Simulation summary

compound, case, theory, remark, nuclear quadrupole coupling constant C_Q of ⁶⁷Zn [MHz]
underdense amorphous InGaZnO4 of density 4.75 g/cm³, "Zn atom (bonded to 4 O at 1.91 to 1.99 Å), melt-quench model no. 6, without defects", r2SCAN with semicore states, "such values missed their lab check; a learned potential made the glass; the sign means little, as η is near 1", 20.3